Computed values

Cd2GeS4 (I-42m) by r2SCAN+rVV10 => theoretical bandgap energy 2.43 eV
SbSeI (Pnma) by r2SCAN+rVV10 => theoretical min. direct gap 1.14 eV
Pb4SCl6 (Imm2) by DD-RSH-CAM with spin-orbit coupling => theoretical bandgap energy 3.23 eV [lab value: optical gap 2.5 eV (Pb4SeBr6 type, reflection spectra)]
SrCuSbOS2 (P21/m) by r2SCAN+rVV10 => mass per unit volume 5.17 g cm⁻³, decomposition energy ΔEd (compound minus competing phases) -14 meV per atom, cohesive energy 4.37 eV atom⁻¹
Ga2GeTe (Pmc21) by r2SCAN+rVV10 => cell volume per atom 26.2 Å³/atom
LaAuSb (P-6m2) by r2SCAN+rVV10 => mass per unit volume 9.43 g cm⁻³, decomposition energy ΔEd (compound minus competing phases) 62 meV per atom, cohesive energy 4.66 eV atom⁻¹, density of states at the Fermi level 0.26 per eV per atom
KYTe2 (R-3m) by r2SCAN+rVV10 (remark: without LO-TO splitting) => ω_max(Γ) 186 cm^-1
PbClF (F-43m) by r2SCAN, of the electrons alone, at long wavelengths => refractive index 1.933, Δn 0.000 [lab value: PbClF (P4/nmm): refractive index 2.15 (single crystal, at 420 nm)]
SrPbS2 (I41/amd) by an optimally tuned hybrid (PBE-based) => tuned short-range exact-exchange admixture 24.6 %, WF spread Ω for the orbital used to tune the hybrid 4.85 Å²
Mo3Zn (Pm-3n) by DFT (PBEsol) => Allen–Dynes logarithmic average frequency 20.6 meV, λL (clean limit) 82 nm, clean-limit coherence length 47 nm, superconducting gap anisotropy on the Fermi surface 78 %, λ⟨ω²⟩ 322 meV²
SrZn (Pnma) by r2SCAN meta-GGA => mass per unit volume 4.04 g cm⁻³, cohesive energy 1.83 eV atom⁻¹
TiCuGaSi (Pmmm) by r2SCAN meta-GGA => electrical resistivity at 300 K 10.8 μΩ·cm
HgTe2O5 (P21) by r2SCAN meta-GGA => mass per unit volume 6.76 g cm⁻³, decomposition energy ΔEd (compound minus competing phases) 76 meV per atom, cohesive energy 3.24 eV atom⁻¹
CsAuO (I4/mmm) by r2SCAN meta-GGA => r2SCAN high-frequency relative permittivity 3.88
La3Y2Si3 (P63/mcm) by r2SCAN, from the Fermi surface => mean intraband plasma frequency 1.98 eV
In2Ga2Si3O10 (Fdd2) by r2SCAN meta-GGA => magnetic moment 0.00 μB/atom